formula  space group  system  functional  remark  result
Ba2FeNbO6  P4/mmm  -2% biaxial strain in the (110) plane  DFT-PBEsol  not the ground state  mean atomic volume 13 Å3/atom
Mg<sub>5</sub>CuO<sub>6</sub>  C2/m  -  SevenNet-0 (machine-learned potential)  -  B<sub>0</sub> 154 GPa
Ca<sub>2</sub>In<sub>3</sub>As<sub>3</sub>  P4mm  uniaxial strain ε = +0.5% along [110]  DFT-PBEsol  -  average transverse strain -0.153 %
Be<sub>2</sub>TaVC<sub>2</sub>  P-6m2  ε<sub>biax</sub> = +1.5% in the (10-10) plane  PET-OMat-S (machine-learned potential)  -  mean atomic volume 9 Å3/atom